r2SCAN ΔSCF run on amorphous InGaZnO4 (cooled at 3 K/ps), O atom (neighbours In at 2.05 Å (which has 5 O), In at 2.06 Å (4 O), In at 2.17 Å (5 O); 3.0 Å from the defect) at an O vacancy (charge +2; the missing O was bonded to 2 In, 1 Ga and 1 Zn; nearest metals In at 2.4 Å, In at 2.5 Å, Zn at 2.5 Å, Ga at 2.9 Å and Ga at 3.4 Å) (remark: not checked against measurements; a learned potential made the glass; without the cell's charged background, about 0.2 eV higher per unit of positive charge) finished: O 1s binding energy relative to the average for oxygen in the defect-free film = 0.12 eV